* orthorhombic LaPd (space group Cmcm, No. 63), r2SCAN cell and atomic positions, with b > c > a: HSE06 + Boltzmann transport with a constant relaxation time (remark: the same calculation in r2SCAN missed its lab check on Hall coefficients for a constant mean free path) ordinary weak-field Hall coefficient at 295 K (negative if electron-like) (field along a) -0.921 ×10⁻¹⁰ m³/C, ordinary weak-field Hall coefficient at 295 K (negative if electron-like) (field along b) 0.944 ×10⁻¹⁰ m³/C, ordinary weak-field Hall coefficient at 295 K (negative if electron-like) (field along c) -0.188 ×10⁻¹⁰ m³/C, ordinary weak-field Hall coefficient at 295 K (negative if electron-like) (averaged over directions) -0.055 ×10⁻¹⁰ m³/C
* orthorhombic Pd5Al3 (space group Pbam, No. 55), r2SCAN cell and atomic positions, with b > a > c: r2SCAN + Boltzmann transport with a constant relaxation time (remark: this method missed its lab check on Hall coefficients for a constant mean free path; a component's sign depends on the scattering that is assumed) ordinary weak-field Hall coefficient at 295 K (negative if electron-like) (field along a) 0.247 ×10⁻¹⁰ m³/C, ordinary weak-field Hall coefficient at 295 K (negative if electron-like) (field along b) -1.56 ×10⁻¹⁰ m³/C, ordinary weak-field Hall coefficient at 295 K (negative if electron-like) (field along c) -3.45 ×10⁻¹⁰ m³/C, ordinary weak-field Hall coefficient at 295 K (negative if electron-like) (averaged over directions) -1.59 ×10⁻¹⁰ m³/C
* hexagonal SrAu5 (space group P6/mmm, No. 191), r2SCAN-optimized geometry: r2SCAN + spin-orbit coupling + Boltzmann transport with a constant mean free path (remark: the same calculation in r2SCAN missed its lab check) ordinary weak-field Hall coefficient at 295 K (negative if electron-like) (field along a) -1.81 ×10⁻¹⁰ m³/C, ordinary weak-field Hall coefficient at 295 K (negative if electron-like) (field along c) -6.01 ×10⁻¹⁰ m³/C, ordinary weak-field Hall coefficient at 295 K (negative if electron-like) (averaged over directions) -3.21 ×10⁻¹⁰ m³/C
* cubic Li3Pb (space group Fm-3m, No. 225), r2SCAN-optimized geometry: PBEsol + Boltzmann transport with a constant mean free path (remark: the same calculation in r2SCAN missed its lab check) ordinary weak-field Hall coefficient at 295 K (negative if electron-like) 2.44 ×10⁻¹⁰ m³/C
* hexagonal LiAuSn (space group P6_3/mmc, No. 194), r2SCAN-optimized geometry: LAK + Boltzmann transport with a constant mean free path (remark: the same calculation in r2SCAN missed its lab check) ordinary weak-field Hall coefficient at 295 K (negative if electron-like) (field along a) 0.622 ×10⁻¹⁰ m³/C, ordinary weak-field Hall coefficient at 295 K (negative if electron-like) (field along c) 4.70 ×10⁻¹⁰ m³/C, ordinary weak-field Hall coefficient at 295 K (negative if electron-like) (averaged over directions) 1.98 ×10⁻¹⁰ m³/C
* hexagonal Sc2Ru12P7 (space group P-6, No. 174), r2SCAN-optimized geometry: HSE06 + Boltzmann transport with a constant relaxation time (remark: the same calculation in r2SCAN missed its lab check on Hall coefficients for a constant mean free path; so anisotropic that a polycrystal's value can lie far from the mean) ordinary weak-field Hall coefficient at 295 K (negative if electron-like) (field along a) 2.20 ×10⁻¹⁰ m³/C, ordinary weak-field Hall coefficient at 295 K (negative if electron-like) (field along c) 10.4 ×10⁻¹⁰ m³/C, ordinary weak-field Hall coefficient at 295 K (negative if electron-like) (averaged over directions) 4.93 ×10⁻¹⁰ m³/C
* tetragonal KRh2As2 (space group I4/mmm, No. 139), r2SCAN-optimized geometry: r2SCAN + spin-orbit coupling + Boltzmann transport with a constant mean free path (remark: the same calculation in r2SCAN missed its lab check; so anisotropic that a polycrystal's value can lie far from the mean) ordinary weak-field Hall coefficient at 295 K (negative if electron-like) (field along a) -6.81 ×10⁻¹⁰ m³/C, ordinary weak-field Hall coefficient at 295 K (negative if electron-like) (field along c) -8.08 ×10⁻¹⁰ m³/C, ordinary weak-field Hall coefficient at 295 K (negative if electron-like) (averaged over directions) -7.23 ×10⁻¹⁰ m³/C
* NbGe2 (space group P6222), r2SCAN structure: HSE06 + Boltzmann transport with a constant mean free path (remark: the same calculation in r2SCAN missed its lab check) ordinary weak-field Hall coefficient at 295 K (negative if electron-like) (field along a) 2.42 ×10⁻¹⁰ m³/C, ordinary weak-field Hall coefficient at 295 K (negative if electron-like) (field along c) 2.42 ×10⁻¹⁰ m³/C, ordinary weak-field Hall coefficient at 295 K (negative if electron-like) (averaged over directions) 2.42 ×10⁻¹⁰ m³/C
* Hf3Cu4Si2 (space group P-62m), r2SCAN structure: HSE06 + Boltzmann transport with a constant mean free path (remark: the same calculation in r2SCAN missed its lab check; the mean Hall coefficient's sign depends on the scattering that is assumed) ordinary weak-field Hall coefficient at 295 K (negative if electron-like) (field along a) -5.90 ×10⁻¹⁰ m³/C, ordinary weak-field Hall coefficient at 295 K (negative if electron-like) (field along c) 5.33 ×10⁻¹⁰ m³/C, ordinary weak-field Hall coefficient at 295 K (negative if electron-like) (averaged over directions) -2.15 ×10⁻¹⁰ m³/C
* Nb2PdS6 (space group C2/m), r2SCAN structure, axes b < c < a: r2SCAN + spin-orbit coupling + Boltzmann transport with a constant relaxation time (remark: the same calculation in r2SCAN missed its lab check on Hall coefficients for a constant mean free path; without dispersion, so weakly bound layers or chains may lie too far apart; it has a gap, or nearly one, in some functional, so may be no metal; the mean Hall coefficient's sign depends on the scattering that is assumed; so anisotropic that a polycrystal's value can lie far from the mean; numerically unsure, as it hardly conducts in one direction) ordinary weak-field Hall coefficient at 295 K (negative if electron-like) (averaged over directions) 35.5 ×10⁻¹⁰ m³/C
* monoclinic ReGe2 (space group C2/m, No. 12), r2SCAN-relaxed structure, b < c < a: r2SCAN + Boltzmann transport with a constant mean free path (remark: this method missed its lab check; a component's sign depends on the scattering that is assumed; the bands' parts of the mean Hall coefficient nearly cancel, so unequal scattering could change even its sign; so anisotropic that a polycrystal's value can lie far from the mean) ordinary weak-field Hall coefficient at 295 K (negative if electron-like) (averaged over directions) 3.11 ×10⁻¹⁰ m³/C
* TiP-type HfP, r2SCAN-optimized geometry: PBEsol + Boltzmann transport with a constant relaxation time (remark: the same calculation in r2SCAN missed its lab check on Hall coefficients for a constant mean free path) ordinary weak-field Hall coefficient at 295 K (negative if electron-like) (field along a) -19.2 ×10⁻¹⁰ m³/C, ordinary weak-field Hall coefficient at 295 K (negative if electron-like) (field along c) -8.48 ×10⁻¹⁰ m³/C, ordinary weak-field Hall coefficient at 295 K (negative if electron-like) (averaged over directions) -15.6 ×10⁻¹⁰ m³/C
* Y5Ir2 (space group C2/c), r2SCAN structure, axes b < c < a: r2SCAN + spin-orbit coupling + Boltzmann transport with a constant relaxation time (remark: the same calculation in r2SCAN missed its lab check on Hall coefficients for a constant mean free path; a component's sign depends on the scattering that is assumed) ordinary weak-field Hall coefficient at 295 K (negative if electron-like) (averaged over directions) -3.79 ×10⁻¹⁰ m³/C
* cubic Nb3Al2C (space group P4_132, No. 213), r2SCAN-optimized geometry: r2SCAN + spin-orbit coupling + Boltzmann transport with a constant mean free path (remark: the same calculation in r2SCAN missed its lab check) ordinary weak-field Hall coefficient at 295 K (negative if electron-like) -13.3 ×10⁻¹⁰ m³/C
* orthorhombic Mg2Ru5B4 (space group Pbam, No. 55), r2SCAN cell and atomic positions, with b > a > c: HSE06 + Boltzmann transport with a constant relaxation time (remark: the same calculation in r2SCAN missed its lab check on Hall coefficients for a constant mean free path; a component's sign depends on the scattering that is assumed; so anisotropic that a polycrystal's value can lie far from the mean) ordinary weak-field Hall coefficient at 295 K (negative if electron-like) (field along a) 4.19 ×10⁻¹⁰ m³/C, ordinary weak-field Hall coefficient at 295 K (negative if electron-like) (field along b) 5.12 ×10⁻¹⁰ m³/C, ordinary weak-field Hall coefficient at 295 K (negative if electron-like) (field along c) -0.342 ×10⁻¹⁰ m³/C, ordinary weak-field Hall coefficient at 295 K (negative if electron-like) (averaged over directions) 2.99 ×10⁻¹⁰ m³/C
* orthorhombic Rh5Ge3 (space group Pbam, No. 55), r2SCAN cell and atomic positions, with b > a > c: HSE06 + Boltzmann transport with a constant mean free path (remark: the same calculation in r2SCAN missed its lab check; a component's sign depends on the scattering that is assumed) ordinary weak-field Hall coefficient at 295 K (negative if electron-like) (field along a) 0.639 ×10⁻¹⁰ m³/C, ordinary weak-field Hall coefficient at 295 K (negative if electron-like) (field along b) 1.70 ×10⁻¹⁰ m³/C, ordinary weak-field Hall coefficient at 295 K (negative if electron-like) (field along c) -0.153 ×10⁻¹⁰ m³/C, ordinary weak-field Hall coefficient at 295 K (negative if electron-like) (averaged over directions) 0.729 ×10⁻¹⁰ m³/C
* cubic Na2CdPb (space group F-43m, No. 216), r2SCAN-optimized geometry: r2SCAN + spin-orbit coupling + Boltzmann transport with a constant relaxation time (remark: the same calculation in r2SCAN missed its lab check on Hall coefficients for a constant mean free path) ordinary weak-field Hall coefficient at 295 K (negative if electron-like) -65.2 ×10⁻¹⁰ m³/C
* hexagonal Tl (space group P6_3/mmc, No. 194): r2SCAN + Boltzmann transport with electron-phonon scattering (remark: this method missed its lab check on Hall coefficients for a constant mean free path; the phonons aren't converged) ordinary weak-field Hall coefficient at 295 K (negative if electron-like) (field along a) -1.26 ×10⁻¹⁰ m³/C, ordinary weak-field Hall coefficient at 295 K (negative if electron-like) (field along c) -0.486 ×10⁻¹⁰ m³/C, ordinary weak-field Hall coefficient at 295 K (negative if electron-like) (averaged over directions) -1.00 ×10⁻¹⁰ m³/C, phonon-limited Hall mobility at 295 K (from the means over directions) 5.1 cm²/(V s)
* cubic LiMg2Ga (space group Fm-3m, No. 225), r2SCAN-optimized geometry: r2SCAN + Boltzmann transport with a constant mean free path (remark: this method missed its lab check; the bands' parts of the mean Hall coefficient nearly cancel, so unequal scattering could change even its sign) ordinary weak-field Hall coefficient at 295 K (negative if electron-like) 1.24 ×10⁻¹⁰ m³/C
* Au2ScAl (space group Fm-3m), r2SCAN structure: PBEsol + Boltzmann transport with a constant mean free path (remark: the same calculation in r2SCAN missed its lab check) ordinary weak-field Hall coefficient at 295 K (negative if electron-like) 1.30 ×10⁻¹⁰ m³/C
* hexagonal Hf6NiSb2 (space group P-62m, No. 189), r2SCAN-optimized geometry: HSE06 + Boltzmann transport with a constant relaxation time (remark: the same calculation in r2SCAN missed its lab check on Hall coefficients for a constant mean free path; so anisotropic that a polycrystal's value can lie far from the mean) ordinary weak-field Hall coefficient at 295 K (negative if electron-like) (field along a) -1.89 ×10⁻¹⁰ m³/C, ordinary weak-field Hall coefficient at 295 K (negative if electron-like) (field along c) 45.1 ×10⁻¹⁰ m³/C, ordinary weak-field Hall coefficient at 295 K (negative if electron-like) (averaged over directions) 13.8 ×10⁻¹⁰ m³/C
* hexagonal ScNiSn (space group P-62m, No. 189), r2SCAN-optimized geometry: LAK + Boltzmann transport with a constant mean free path (remark: the same calculation in r2SCAN missed its lab check; so anisotropic that a polycrystal's value can lie far from the mean; numerically unsure, as it hardly conducts in one direction) ordinary weak-field Hall coefficient at 295 K (negative if electron-like) (field along a) 1.49 ×10⁻¹⁰ m³/C, ordinary weak-field Hall coefficient at 295 K (negative if electron-like) (field along c) 57.4 ×10⁻¹⁰ m³/C, ordinary weak-field Hall coefficient at 295 K (negative if electron-like) (averaged over directions) 20.1 ×10⁻¹⁰ m³/C
* V3CAs (space group Cmcm), r2SCAN structure, axes a < c < b: PBEsol + Boltzmann transport with a constant mean free path (remark: the same calculation in r2SCAN missed its lab check) ordinary weak-field Hall coefficient at 295 K (negative if electron-like) (field along a) -0.993 ×10⁻¹⁰ m³/C, ordinary weak-field Hall coefficient at 295 K (negative if electron-like) (field along b) -0.576 ×10⁻¹⁰ m³/C, ordinary weak-field Hall coefficient at 295 K (negative if electron-like) (field along c) -2.96 ×10⁻¹⁰ m³/C, ordinary weak-field Hall coefficient at 295 K (negative if electron-like) (averaged over directions) -1.51 ×10⁻¹⁰ m³/C
* LuPb3 (space group Pm-3m), r2SCAN structure: r2SCAN + spin-orbit coupling + Boltzmann transport with a constant mean free path (remark: the same calculation in r2SCAN missed its lab check) ordinary weak-field Hall coefficient at 295 K (negative if electron-like) 9.14 ×10⁻¹⁰ m³/C
* Ba2Pd5Ge4 (space group Cmce), r2SCAN structure, axes c < a < b: HSE06 + Boltzmann transport with a constant mean free path (remark: the same calculation in r2SCAN missed its lab check; so anisotropic that a polycrystal's value can lie far from the mean) ordinary weak-field Hall coefficient at 295 K (negative if electron-like) (field along a) -0.252 ×10⁻¹⁰ m³/C, ordinary weak-field Hall coefficient at 295 K (negative if electron-like) (field along b) 5.50 ×10⁻¹⁰ m³/C, ordinary weak-field Hall coefficient at 295 K (negative if electron-like) (field along c) 2.64 ×10⁻¹⁰ m³/C, ordinary weak-field Hall coefficient at 295 K (negative if electron-like) (averaged over directions) 2.63 ×10⁻¹⁰ m³/C
* orthorhombic BaRu3Sn6 (space group Cmcm, No. 63), r2SCAN cell and atomic positions, with b > a > c: PBEsol + Boltzmann transport with a constant mean free path (remark: the same calculation in r2SCAN missed its lab check; so anisotropic that a polycrystal's value can lie far from the mean) ordinary weak-field Hall coefficient at 295 K (negative if electron-like) (field along a) -2.96 ×10⁻¹⁰ m³/C, ordinary weak-field Hall coefficient at 295 K (negative if electron-like) (field along b) 6.97 ×10⁻¹⁰ m³/C, ordinary weak-field Hall coefficient at 295 K (negative if electron-like) (field along c) 20.2 ×10⁻¹⁰ m³/C, ordinary weak-field Hall coefficient at 295 K (negative if electron-like) (averaged over directions) 8.06 ×10⁻¹⁰ m³/C
* cubic Ru9Zn7Sb8 (space group Fm-3m, No. 225), r2SCAN-optimized geometry: r2SCAN + Boltzmann transport with a constant mean free path (remark: this method missed its lab check; the mean Hall coefficient's sign depends on the scattering that is assumed; the bands' parts of the mean Hall coefficient nearly cancel, so unequal scattering could change even its sign) ordinary weak-field Hall coefficient at 295 K (negative if electron-like) 3.01 ×10⁻¹⁰ m³/C
* rhombohedral MgIr3Si7 (space group R-3c, No. 167), r2SCAN-optimized geometry: r2SCAN + spin-orbit coupling + Boltzmann transport with a constant mean free path (remark: the same calculation in r2SCAN missed its lab check) ordinary weak-field Hall coefficient at 295 K (negative if electron-like) (field along a) 6.18 ×10⁻¹⁰ m³/C, ordinary weak-field Hall coefficient at 295 K (negative if electron-like) (field along c) 9.49 ×10⁻¹⁰ m³/C, ordinary weak-field Hall coefficient at 295 K (negative if electron-like) (averaged over directions) 7.28 ×10⁻¹⁰ m³/C
* orthorhombic Li2Ga (space group Cmcm, No. 63), r2SCAN cell and atomic positions, with b > a > c: r2SCAN + Boltzmann transport with a constant relaxation time (remark: this method missed its lab check on Hall coefficients for a constant mean free path; a component's sign depends on the scattering that is assumed) ordinary weak-field Hall coefficient at 295 K (negative if electron-like) (field along a) 1.50 ×10⁻¹⁰ m³/C, ordinary weak-field Hall coefficient at 295 K (negative if electron-like) (field along b) 0.307 ×10⁻¹⁰ m³/C, ordinary weak-field Hall coefficient at 295 K (negative if electron-like) (field along c) 0.369 ×10⁻¹⁰ m³/C, ordinary weak-field Hall coefficient at 295 K (negative if electron-like) (averaged over directions) 0.724 ×10⁻¹⁰ m³/C
* hexagonal NiRhP (space group P-62m, No. 189), r2SCAN-optimized geometry: HSE06 + Boltzmann transport with a constant mean free path (remark: the same calculation in r2SCAN missed its lab check; the mean Hall coefficient's sign depends on the scattering that is assumed) ordinary weak-field Hall coefficient at 295 K (negative if electron-like) (field along a) 6.41 ×10⁻¹⁰ m³/C, ordinary weak-field Hall coefficient at 295 K (negative if electron-like) (field along c) 0.066 ×10⁻¹⁰ m³/C, ordinary weak-field Hall coefficient at 295 K (negative if electron-like) (averaged over directions) 4.30 ×10⁻¹⁰ m³/C
* tetragonal Sc2Ir5SiB2 (space group P4/mbm, No. 127), r2SCAN-optimized geometry: LAK + Boltzmann transport with a constant relaxation time (remark: the same calculation in r2SCAN missed its lab check on Hall coefficients for a constant mean free path; so anisotropic that a polycrystal's value can lie far from the mean) ordinary weak-field Hall coefficient at 295 K (negative if electron-like) (field along a) -2.27 ×10⁻¹⁰ m³/C, ordinary weak-field Hall coefficient at 295 K (negative if electron-like) (field along c) -26.4 ×10⁻¹⁰ m³/C, ordinary weak-field Hall coefficient at 295 K (negative if electron-like) (averaged over directions) -10.3 ×10⁻¹⁰ m³/C
* rock-salt YBi (space group Fm-3m), r2SCAN structure: r2SCAN + Boltzmann transport with a constant mean free path (remark: this method missed its lab check; without dispersion, so weakly bound layers or chains may lie too far apart; the mean Hall coefficient's sign depends on the scattering that is assumed; the bands' parts of the mean Hall coefficient nearly cancel, so unequal scattering could change even its sign) ordinary weak-field Hall coefficient at 295 K (negative if electron-like) -12.1 ×10⁻¹⁰ m³/C